DFT results

Task: estimate the r²SCAN result for Y₂Pt intermetallic (#62).
Answer: density 8.20 g/cm3, decomposition energy (negative if stable) -18 meV per atom, atomisation energy per atom 5.64 eV atom⁻¹ and DOS(E_F) 0.93 per eV per atom

Q: What does r²SCAN+rVV10 give for CdTe (P6422)?
A: The density is 6.47 g/cm3, the decomposition energy (negative if stable) is 72 meV per atom and the atomisation energy per atom is 2.36 eV atom⁻¹.
When CdTe (F-43m) is measured, the density is 5.9 g/cm³ (298 K) and the cohesive energy is 96 kcal/mol, or 2.08 eV per atom (four-coordinate structure).

Task: estimate the r²SCAN+rVV10 result for the hafnium tungsten oxide HfWO₄ (#65).
Answer: density 9.86 g/cm3, decomposition energy (negative if stable) 203 meV per atom and atomisation energy per atom 7.22 eV atom⁻¹

Q: What does r²SCAN give for Y₂Ag₂Zn intermetallic (#71) (no spin)?
A: The density is 6.78 g/cm3, the atomisation energy per atom is 3.36 eV atom⁻¹ and the DOS(E_F) is 0.919 per eV per atom.